compound & case & theory & remark & ⁷¹Ga quadrupolar coupling constant C_Q [MHz] \\
\hline
amorphous InGaZnO4 of low density (4.75 g/cm³) & Ga atom (bonded to 4 O at 1.82 to 1.88 Å) (the lower in coupling of 2 such), defect-free, quenched sample 7 & LAK on r²SCAN geometries & such values missed their lab check; a learned potential made the glass & -10.6 \\